Calculated properties

Crystal  Space group  Method  Result
VFe2Pd8  C2/m  r²SCAN  nearest neighbours (Fe–Pd) 2.61 Å; nearest neighbours (V–Pd) 2.67 Å
CaLa2Te4  I-42d  r2SCAN+rVV10  nearest neighbours (Ca–Te) 3.19 Å; nearest neighbours (La–Te) 3.23 Å
AcSnSbO6  P-31c  r²SCAN  nearest neighbours (Sb–O) 1.99 Å; nearest neighbours (Sn–O) 2.07 Å; nearest neighbours (Ac–O) 2.55 Å
Ca6Sb3P  P21/c  r2SCAN+rVV10  nearest neighbours (Ca–P) 2.80 Å; nearest neighbours (Ca–Sb) 3.03 Å